Computed values

r2SCAN meta-GGA run on alpha-quartz SiO2 (P3221), interstitial Si, net spin 0 μB at charge +4 and 1 μB at charge +3, in a metastable form at charge +4 (remark: a lower electronic state was found; one charge is never the lowest (negative U); an unsure charge correction; one vibration describes it poorly; such values missed their lab check) finished: Huang–Rhys factor on the q = +4 potential energy surface, starting from the q = +3 structure = 80, energy of the effective phonon mode at charge +4, 1D configuration coordinate for the +4/+3 transition = 32 meV, Huang–Rhys factor on the q = +3 potential energy surface, starting from the q = +4 structure = 120, energy of the effective phonon mode at charge +3, 1D configuration coordinate for the +4/+3 transition = 19 meV, full width at half maximum of the emission band at 0 K for electron capture at charge +4 = 0.51 eV
r2SCAN + Boltzmann transport with a constant mean free path run on Nb4CoP (P4/mcc), r2SCAN structure (remark: this method missed its lab check; the mean Hall coefficient's sign depends on the scattering that is assumed; the bands' parts of the mean Hall coefficient nearly cancel, so unequal scattering could change even its sign) finished: normal Hall coefficient at 295 K (low field along a, negative for n-type conduction) = 0.041 ×10⁻¹⁰ m³/C, ordinary part of the weak-field Hall coefficient at 295 K for H//c (R_H < 0 if electron-like) = 3.03 ×10⁻¹⁰ m³/C, directional mean of the ordinary Hall coefficient for ω_cτ ≪ 1 at 295 K (R_H < 0 for electrons) = 1.04 ×10⁻¹⁰ m³/C
r2SCAN+rVV10 run on Ir(111) (clean surface), surface Ir atom (bonded to 9 Ir, and to F of the adsorbate; level with the adsorbate-free surface's top heavy atom; one of 2 alike) beside reacted NF3 (split into FN (on Ir) and 2 × F (on Ir)), coverage 0.98 per nm² (remark: other products may be lower) finished: shortest Ir-Ir bond distance = 2.67 Å, maximum Ir–Ir bond length = 2.76 Å, Ir–F bond length to the adsorbate = 1.95 Å
rev-vdW-DF2 run on clean Si(111)-2×2 with adatoms, band of the antisymmetric B-H stretch of BH2 bonded to Si (one mode per cell) at the reacting site after the step BH3(g) → BH2* + H* (at an adatom and the nearest rest atom (bare Si and bare Si)), 1.5 nm² cell (remark: not checked against measurements; the product may have lower forms) finished: integrated IR absorption intensity per cell, polarised along the surface normal = 0.0 km/mol
ωB97M-V//ωB97X-D3(BJ) run on gas-phase oxidative addition of SiH2Cl2 to CuI to form Cu(SiH2Cl)ClI (remark: this method missed its lab check on transition metals' reaction enthalpies; a species has a lower, rearranged form; a species is a high-lying triplet, not what would really form) finished: ΔH_rxn at 298 K = 202.4 kJ mol⁻¹, Gibbs free energy of the products relative to the reactants at 100 °C and 1 bar = 248.5 kJ mol⁻¹, Gibbs free energy of the products relative to the reactants at 200 °C and 1 bar = 261.8 kJ mol⁻¹, Gibbs free energy of the products relative to the reactants at 300 °C and 1 bar = 275.2 kJ mol⁻¹, Gibbs free energy of the products relative to the reactants at 400 °C and 1 bar = 288.5 kJ mol⁻¹
r2SCAN + T-matrix and Boltzmann transport run on cubic GaAs, I_As center, charge +2, no free-carrier scattering, 1e20 defects/cm³ (remark: this method missed its lab check on dopants that give free carriers; the defect's scattering is probably a little low) finished: mean phonon scattering rate at 0.5 THz due solely to defect-induced IFC changes = 0.041 ns⁻¹, mean phonon scattering rate at 1 THz due solely to defect-induced IFC changes = 0.85 ns⁻¹, mean phonon scattering rate at 1.5 THz due solely to defect-induced IFC changes = 9.3 ns⁻¹, mean phonon scattering rate at 2 THz due solely to defect-induced IFC changes = 45 ns⁻¹, mean phonon scattering rate at 3 THz due solely to defect-induced IFC changes = 32 ns⁻¹, mean phonon scattering rate at 4 THz due solely to defect-induced IFC changes = 160 ns⁻¹
r2SCAN meta-GGA run on a-InGaZnO4 (low density, 4.75 g/cc), O atom (bonded to 2 In and 1 Ga; 2.42 Å from the defect) at an O vacancy (charge +2; the missing O was bonded to 2 In and 2 Zn; nearest metals Zn at 1.9 Å, Zn at 2.3 Å, In at 2.3 Å, In at 3.0 Å and Zn at 3.3 Å) (remark: not checked against measurements; a learned potential made the glass; the structure isn't a minimum in HSE06; includes a lasting rearrangement of the glass; without the cell's charged background, about 0.2 eV higher per unit of positive charge; with the core hole its sign may differ) finished: ΔE_B(O 1s, initial state) with respect to the pristine-film O average = -0.23 eV, initial-state O 1s core-level binding energy shift relative to the same atom in the defect-free structure = 0.25 eV
r2SCAN meta-GGA run on Ru (P63/mmc), unsupported (0001) film with a thickness of 1.49 nm, made, 7 atomic layers finished: geometry-optimised interlayer separation (layers 1 and 2 from the top) = 2.048 Å, geometry-optimised interlayer separation (layers 2 and 3 from the top) = 2.138 Å, geometry-optimised interlayer separation (layers 3 and 4 from the top) = 2.142 Å
HSE06//r2SCAN+rVV10 run on surface obtained from bare a-HfO2 by exchanging 2.5 O per nm² for 2 Cl apiece, removal of one surface atom as HfCl4(g), 1.20 nm² cell (remark: not checked against measurements; a rebuilt layer, which a real surface needn't reach; an upper bound; one patch of a glass that a learned potential made) finished: E_removal (easiest site found, any ligands from the surface) = 4.68 eV
PBE0-D3(BJ) run on gas-phase reaction SiCl3(NMe2) → SiHCl3 + MeN=CH2 finished: magnitude of the imaginary vibrational frequency at the first-order saddle point = 833 cm-1, TS C-H bond distance (cleaving bond) = 1.828 Å, TS Si-N bond distance (cleaving bond) = 1.814 Å, Si-H distance of the forming bond at the TS = 1.633 Å
r2SCAN-D4//PBE0-D3(BJ) run on gas-phase reaction Cu(acac) → Cu + acac, acac: acetylacetonato (remark: not checked against measurements) finished: enthalpy of bond dissociation at 298 K = 342.8 kJ mol⁻¹
HSE06 hybrid DFT run on monoclinic ZrO2, H_i center, net spin 1 μB at charge 0 and 0 μB at charge -1, in a metastable form at charge 0 (remark: one charge is never the lowest (negative U); the host also self-traps holes; such energies were too low in their lab check) finished: vertical PL energy, valence band hole captured by the defect at q = -1 = 0.99 eV, Franck-Condon photoionization energy for hole release from charge 0 = 4.50 eV
harmonic free energies on optB88-vdW//rev-vdW-DF2 run on overlayer of NH3 on Si-terminated MnP-type RhSi(011) (axes b < a < c), 1.58 nm² cell (remark: not checked against measurements; rough, and ignores reactions) finished: equilibrium adsorbate coverage at 200 °C, p(NH3) = 10 Pa = 0.0 per nm², equilibrium adsorbate coverage at 300 °C, p(NH3) = 10 Pa = 0.0 per nm², equilibrium adsorbate coverage at 400 °C, p(NH3) = 10 Pa = 0.0 per nm²
rev-vdW-DF2 run on reaction Ru(C6H6)(chd)(g) + 2 SiHCl3(g) → RuSi(s) + 2 C6H6(g) + SiCl4(g) + H2(g) + 2 HCl(g), chd: 1,3-cyclohexadiene (remark: this method missed its lab check, putting depositions too far uphill) finished: reaction energy (electronic) = -0.75 eV, reaction Gibbs energy at 200 °C with all gaseous species at partial pressures of 1 bar = -2.82 eV, reaction Gibbs energy at 300 °C with all gaseous species at partial pressures of 1 bar = -3.19 eV, reaction Gibbs energy at 400 °C with all gaseous species at partial pressures of 1 bar = -3.57 eV
B2GP-PLYP-D3(BJ)//ωB97X-D3(BJ) run on gas-phase dissociative electron attachment e⁻ + OsMe2 → OsMe + CH3⁻ (remark: not checked against measurements) finished: reaction threshold energy from thermochemistry at 0 K = 2.75 eV
binary-encounter-Bethe (BEB) theory on Hartree-Fock orbitals with an ωB97M-V threshold run on gaseous Ru(EtCp)(dmpd), name: (2,4-dimethylpentadienyl)(ethylcyclopentadienyl)ruthenium (DER) (remark: not checked against measurements; Hartree-Fock's electronic state may differ from DFT's) finished: peak value of the total electron ionisation cross-section Q_ion = 38.5 Å², position of the maximum in the electron ionisation cross-section = 74 eV
DD-PBE0 run on N_O in amorphous In-Ga oxide (In:Ga = 1:5), at an O site originally bonded to Ga at 1.85 Å, Ga at 1.86 Å, In at 2.18 Å (remark: a learned potential made the glass; not checked against measurements, and a related check on crystals missed; one site in one model) finished: O-vacancy filling reaction energy vs. ½N2 (q_empty = 0, q_filled = -1, E_F at CBM, favorable below zero) = -0.22 eV, O-vacancy filling reaction energy vs. ½N2 (q_empty = +2, q_filled = -1, E_F at CBM, favorable below zero) = -2.99 eV
r2SCAN with HSE06 band edges run on C (Fd-3m), Nb on C's site (remark: such peaks were too low in GaN) finished: vertical emission energy for radiative electron capture by the +1 state = 2.12 eV
r2SCAN+rVV10 run on Au_6 on TiN(111) whose next N layer is fully replaced by O, unreacted with the surface (remark: this method missed its lab check; a larger cell may hold a lower, longer shape; an idealized termination) finished: energy of the heaped or upright form less the flat-lying form = -0.07 eV
RPBE on rescaled rev-vdW-DF2 geometries run on W in place of one Si atom in the top plane of the Si-terminated CoSi2(111) surface, W relaxes off the site (remark: the same calculation in rev-vdW-DF2 missed its lab check on pure metals; the thin clean slab is slightly more stable with its upper planes slid) finished: energy to replace one silicon atom with tungsten using the elemental solids as reservoirs = 1.13 eV, ΔE_seg (this site minus the equivalent site at 6.1 Å depth) = 0.33 eV
rev-vdW-DF2 run on adsorbed MoI3 on Si-terminated tetragonal MoSi2(112) finished: nearest surface Si distance from adsorbate Mo = 2.49 Å, shortest Mo(adsorbate)–Mo(surface) bond length = 3.18 Å, nearest surface Si distance from adsorbate I = 2.60 Å, largest Mo-I bond length inside the adsorbate = 3.11 Å
ωB97M-V/SMD//B3LYP-D4 run on Si–O bond cleavage in Si(OH)3-OSiH3 (a cluster model of SiO2) by OH⁻ in aqueous solution, 4 further explicit waters, etchant at 1 mol/L, associative path (remark: this method missed its lab check) finished: free energy of activation ΔG_act (25 °C, max. rise from reactants or any prior minimum) = 61.2 kJ mol⁻¹, log10 of the reaction rate per bond in 1/s from the Eyring equation at 25 °C with 1 M etchant = 2.1, log_10 of the per-bond second-order Eyring rate constant (M⁻¹ s⁻¹) at 25 °C in the dilute limit = 5.9
harmonic transition-state theory on r2SCAN+rVV10//rev-vdW-DF2 run on the reaction Al(CH3CH(CH2)CH3)2I* → Al(CH3CH(CH2)CH3)2* + I* on Al/Sc-terminated Al3Sc(111) (remark: the same calculation in rev-vdW-DF2 missed its lab check on barriers; an adsorbate has partly split) finished: log10(k_f/s⁻¹) at 200 °C = 11.6, log10(k_f/s⁻¹) at 300 °C = 11.7, log10(k_f/s⁻¹) at 400 °C = 11.8
r2SCAN+rVV10 with HSE06 band edges run on 2H-MoS2, B_S center, in the growth that favours it most, with chemical potentials relative to the elements of -0.2 eV for B and -1 eV for S (remark: not checked against measurements) finished: E_f(q = -1, E_F = E_VBM) = 3.47 eV, formation energy for E_F in the middle of the band gap = 2.73 eV
r2SCAN+rVV10 run on monoclinic (P21/c) HfO2 with La on 6.25% of the cation sites, compensating vacancies on 1.56% of the O sites and uncompensated vacancies on 3.12% of the O sites, stress-free, one quasi-random Hf30La2O61 cell finished: average Bader charge of La = 1.94 e, average Bader charge of Hf = 2.64 e, average Bader charge of O = -1.36 e
DFT-LDA run on brookite TiO2:Ge (1 Ge_Ti in 8 f.u.), stress-free (remark: the same calculation in r2SCAN+rVV10 missed its lab check; these methods wrongly put other TiO2 phases below rutile; the brookite cell's phonons weren't tested) finished: energy relative to rutile = -18.6 meV per formula unit
HSE06 ΔSCF on r2SCAN geometries run on amorphous multicomponent oxide with In, Ga and Zn cations in a mole ratio of 1:3:2, O atom (of a hydroxyl; neighbours Ga at 1.84 Å (which has 4 O), Zn at 2.15 Å (4 O), In at 2.64 Å (5 O); H at 0.994 Å; 0.99 Å from the defect) at interstitial H (charge -1; as a hydroxyl; nearest metals Ga at 2.3 Å, Zn at 2.6 Å, Ga at 2.7 Å, Zn at 2.9 Å and Zn at 3.3 Å) (remark: a learned potential made the glass; metals trap two of the electrons, and in HSE06 such forms are almost never as stable as charge +1; without the cell's charged background, about 0.2 eV higher per unit of positive charge) finished: O 1s core-level binding energy shift relative to the O average in the defect-free film = 0.40 eV
r2SCAN ΔSCF run on amorphous multicomponent oxide with In, Ga and Zn cations in a mole ratio of 1:1:4, In atom (with a share of the trapped electrons; neighbours O at 2.08, 2.12 and 2.15 Å; nearest metal In at 2.77 Å; 4.23 Å from the defect) at interstitial H (charge -1; as a hydroxyl; nearest metals Ga at 2.5 Å, Zn at 2.7 Å, In at 2.8 Å, Ga at 3.4 Å and Zn at 3.6 Å) (remark: not checked against measurements; a learned potential made the glass; metals trap two of the electrons, and in HSE06 such forms are almost never as stable as charge +1; includes a lasting rearrangement of the glass; without the cell's charged background, about 0.2 eV higher per unit of positive charge) finished: In 3d core-level binding energy shift relative to the In average in the defect-free film = -0.45 eV
binary-encounter-Bethe (BEB) theory on Hartree-Fock orbitals with an ωB97M-V threshold run on gaseous PF4, name: phosphorus tetrafluoride (remark: not checked against measurements) finished: Maxwellian-averaged ionization rate coefficient at an electron temperature of 2 eV = 3e-17 m³/s, Maxwellian-averaged ionization rate coefficient at an electron temperature of 3 eV = 2.8e-16 m³/s, Maxwellian-averaged ionization rate coefficient at an electron temperature of 5 eV = 2.6e-15 m³/s, Maxwellian-averaged ionization rate coefficient at an electron temperature of 10 eV = 2.1e-14 m³/s
transition-state theory on r2SCAN+rVV10 run on Si2N2O in the amorphous state, reaction Si-N + H2O → Si-OH + H-N of one molecule with one Si-N bond, at one 1.75 Å bond picked as typical, with the attacked Si bonded to 1 O and 3 N, and the leaving N to 3 Si at angles of 87° and 134° to the bond (remark: not checked against measurements; a learned potential made the glass; other bonds change too; the attacked bond doesn't fully break; no tunnelling or back reaction) finished: log10 of the reaction rate per bond in s⁻¹ at 400 °C, in equilibrium with the gas at 1 bar = -13.7, log10 of the reaction rate per bond in s⁻¹ at 900 °C, in equilibrium with the gas at 1 bar = -5.7
transition-state theory on rev-vdW-DF2//r2SCAN+rVV10 run on amorphous Si3N4 with 4.3 NH2 and 4.3 NH per nm², RuO4 adsorbed on a full inhibitor layer of methanesulfonic acid (bound by MeSO3H + NH2* → CH3SO3* + NH3; 3.4 per nm²), 1.16 nm² cell, gas at 10 Pa (remark: not checked against measurements; one patch of a glass that a learned potential made; the slab has a lower form; with estimated vibrations) finished: log10 θ_mol,eq (fractional, non-reactive) at 250 °C = -8.1
HSE06 on r2SCAN+rVV10 geometries run on antipolar orthorhombic (Pbca) HfO2 with Ce on 12.5% of the cation sites, with the dopants filling adjacent cation planes in turn, normal to the polar phase's b axis, stress-free, Hf28Ce4O64 cell (remark: not checked against measurements) finished: highest occupied state relative to that of the ferroelectric Pca2_1 phase (anion alignment) = -0.11 eV, conduction-band offset relative to the polar Pca21 phase (anion-aligned) = 0.00 eV